DFT results

* rock-salt TiN [Fm-3m]: DFT (r2SCAN) bulk modulus (K) 298 GPa, G-modulus 202 GPa, Young modulus 495 GPa [measured: bulk modulus = 318 GPa (rock-salt), shear modulus = 192 GPa (cubic), Young's modulus = 340 GPa]